First-principles data

compound, system, functional, electron affinity [eV]
BiSbSe3, "free-standing 2D crystal, +2.25% in-plane biaxial strain", DFT-PBEsol, 5.39